With RPBE on r2SCAN geometries, we obtain for Sb_Ru in a-Ru72B28 (averaged over sites) (remark: the same calculation in r2SCAN missed its lab check; a learned potential made the glass; some hops differ from the host atom's; only 1 site gave a value; sites were chosen for an easy hop of the host's atom) an activation energy of the vacancy hop relative to that of Ru itself (difference in barriers minus vacancy binding) of -1.31 eV.